Calculated properties

* Ba1 La2 Pt1 Te5 (space group P4/mbm): r2SCAN+rVV10 shifted to the HSE06 gap index of refraction at 589 nm for light polarized perpendicular to the c-axis 3.51, refractive index for 589 nm light polarised parallel to the c-axis 4.02
* O9 V4 (space group Cmmm): r2SCAN+U shifted to the HSE06 gap refractive index along the a axis at 589 nm 2.71, RI at 589 nm (along b) 2.38, refractive index for 589 nm light polarised parallel to the c-axis 3.11
* NaZnSc(SO4)3 (space group R3c): r2SCAN shifted to the HSE06 gap index of refraction at 589 nm for light polarized perpendicular to the c-axis 1.60, refractive index for 589 nm light polarised parallel to the c-axis 1.61
* YAcBi2O6 (space group R3): r2SCAN shifted to the HSE06 gap + spin-orbit coupling index of refraction at 589 nm for light polarized perpendicular to the c-axis 2.35, refractive index for 589 nm light polarised parallel to the c-axis 2.30
* Ba2CaRe2N6 (space group C2/m): r2SCAN shifted to the HSE06 gap 589 nm refractive index for polarization 15° off the c-axis 2.21, RI at 589 nm (along b) 2.51, refractive index for 589 nm light polarised at an angle of 17° to the a-axis 2.53
* Y2BiF11 (space group Ibam): r2SCAN shifted to the HSE06 gap refractive index along the a axis at 589 nm 1.59, RI at 589 nm (along b) 1.57, refractive index for 589 nm light polarised parallel to the c-axis 1.52
* europium hydride chloride (space group P4/nmm): r2SCAN shifted to the HSE06 gap index of refraction at 589 nm for light polarized perpendicular to the c-axis 2.20, refractive index for 589 nm light polarised parallel to the c-axis 2.08
* Au1 O2 Sc1 (space group P6$_{3}$/mmc): r2SCAN shifted to the HSE06 gap index of refraction at 589 nm for light polarized perpendicular to the c-axis 2.80, refractive index for 589 nm light polarised parallel to the c-axis 2.41
* SrMg2P2 (space group P-3m1): r2SCAN shifted to the HSE06 gap index of refraction at 589 nm for light polarized perpendicular to the c-axis 2.83, refractive index for 589 nm light polarised parallel to the c-axis 2.88
* CmS$_{2}$Br$_{2}$ (space group C2/m): r2SCAN+rVV10 shifted to the HSE06 gap RI at 589 nm (along b) 2.09, 589 nm refractive index for polarization 27° off the c-axis 2.16, refractive index for 589 nm light polarised at an angle of 46° to the a-axis 2.29
* C$_{18}$H$_{30}$N$_{8}$NiO$_{10}$ (space group P$\bar{1}$): r2SCAN+rVV10 shifted to the HSE06 gap 589 nm refractive index for polarization 14° off the c-axis 1.53, index of refraction at 16° to the b-axis for a wavelength of 589 nm 1.77, refractive index for 589 nm light polarised at an angle of 29° to the a-axis 2.10
* Al1 In1 Se2 (space group P$\bar{1}$): r2SCAN+rVV10 shifted to the HSE06 gap index of refraction at 6° to the b-axis for a wavelength of 589 nm 3.14, refractive index for 589 nm light polarised at an angle of 32° to the a-axis 3.27, index of refraction at 589 nm almost perpendicular to the ab-plane 3.33
* Co3 Mn1 O8 (space group R$\bar{3}$m): r2SCAN+U+rVV10 shifted to the HSE06 gap index of refraction at 589 nm for light polarized perpendicular to the c-axis 3.34, refractive index for 589 nm light polarised parallel to the c-axis 2.53
* Ba2 O6 Pb1 W1 (space group C2/m): r2SCAN shifted to the HSE06 gap RI at 589 nm (along b) 2.36, refractive index for 589 nm light polarised at an angle of 25° to the a-axis 2.36, 589 nm refractive index for polarization 59° off the c-axis 2.38
* H1 In1 O2 (space group Pnnm): r2SCAN shifted to the HSE06 gap refractive index along the a axis at 589 nm 1.96, RI at 589 nm (along b) 1.94, refractive index for 589 nm light polarised parallel to the c-axis 1.93
* Tl3Tm2YS6 (space group C2/m): r2SCAN+rVV10 shifted to the HSE06 gap refractive index along the a axis at 589 nm 2.73, RI at 589 nm (along b) 2.73, index of refraction at 589 nm for light polarized perpendicular to the ab-plane 2.84
* Ca2 Ga1 Sc1 Se5 (space group Cmc2$_{1}$): r2SCAN shifted to the HSE06 gap refractive index along the a axis at 589 nm 2.84, RI at 589 nm (along b) 2.72, refractive index for 589 nm light polarised parallel to the c-axis 2.84
* YPdTeO6 (space group P-31c): r2SCAN shifted to the HSE06 gap index of refraction at 589 nm for light polarized perpendicular to the c-axis 2.42, refractive index for 589 nm light polarised parallel to the c-axis 2.08
* C$_{18}$H$_{20}$Au$_{2}$N$_{8}$ (space group P$\bar{1}$): r2SCAN+rVV10 shifted to the HSE06 gap index of refraction at 24° to the b-axis for a wavelength of 589 nm 1.67, refractive index for 589 nm light polarised at an angle of 40° to the a-axis 1.93, 589 nm refractive index for polarization 40° off the c-axis 2.01
* manganese bismuth selenide (space group C2/m): r2SCAN+rVV10 shifted to the HSE06 gap refractive index for 589 nm light polarised at an angle of 40° to the a-axis 4.65, RI at 589 nm (along b) 5.15, 589 nm refractive index for polarization 13° off the c-axis 5.22
* Cs1 I4 K1 Na2 (space group P2/m): r2SCAN+rVV10 shifted to the HSE06 gap RI at 589 nm (along b) 1.82, refractive index for 589 nm light polarised at an angle of 4° to the a-axis 1.83, index of refraction at 589 nm almost perpendicular to the ab-plane 1.84
* La2ScAlS6 (space group P21/c): r2SCAN shifted to the HSE06 gap refractive index for 589 nm light polarised at an angle of 7° to the a-axis 2.76, index of refraction at 589 nm almost perpendicular to the ab-plane 2.76, RI at 589 nm (along b) 2.80
* Ba3 Ir1 Mn2 O9 (space group R$\bar{3}$m): r2SCAN+U shifted to the HSE06 gap index of refraction at 589 nm for light polarized perpendicular to the c-axis 2.50, refractive index for 589 nm light polarised parallel to the c-axis 3.19
* O12 Pu1 Tm6 (space group R$\bar{3}$): r2SCAN shifted to the HSE06 gap index of refraction at 589 nm for light polarized perpendicular to the c-axis 2.08, refractive index for 589 nm light polarised parallel to the c-axis 2.02
* Ag1 Ba2 O3 (space group Immm): r2SCAN shifted to the HSE06 gap refractive index along the a axis at 589 nm 2.03, RI at 589 nm (along b) 0.18, refractive index for 589 nm light polarised parallel to the c-axis 2.47
* Na3LiPt2O6 (space group C2/m): r2SCAN shifted to the HSE06 gap index of refraction at 589 nm for light polarized perpendicular to the ab-plane 2.08, RI at 589 nm (along b) 2.33, refractive index along the a axis at 589 nm 2.34
* ScTaCo2Sb2 (space group Pmn21): r2SCAN shifted to the HSE06 gap refractive index along the a axis at 589 nm 5.54, RI at 589 nm (along b) 5.73, refractive index for 589 nm light polarised parallel to the c-axis 5.45
* Bi1 Lu1 O4 (space group C2/c): r2SCAN shifted to the HSE06 gap RI at 589 nm (along b) 2.45, refractive index for 589 nm light polarised at an angle of 17° to the a-axis 2.56, 589 nm refractive index for polarization 25° off the c-axis 2.69
* Bi1 Cr1 O5 Zn1 (space group P2$_{1}$/c): r2SCAN+U shifted to the HSE06 gap refractive index at 589 nm normal to the bc plane 2.43, refractive index for 589 nm light polarised parallel to the c-axis 2.85, RI at 589 nm (along b) 3.41
* SrLaO2(O2) (space group Cm): r2SCAN shifted to the HSE06 gap refractive index for 589 nm light polarised at an angle of 33° to the a-axis 2.51, RI at 589 nm (along b) 2.57, 589 nm refractive index for polarization 25° off the c-axis 2.66
* Bi2 Ge2 Se5 (space group P$\bar{3}$m1): r2SCAN shifted to the HSE06 gap + spin-orbit coupling index of refraction at 589 nm for light polarized perpendicular to the c-axis 5.43, refractive index for 589 nm light polarised parallel to the c-axis 5.61
* Cu1 F1 Pb1 S1 (space group P4/nmm): r2SCAN shifted to the HSE06 gap index of refraction at 589 nm for light polarized perpendicular to the c-axis 3.38, refractive index for 589 nm light polarised parallel to the c-axis 2.80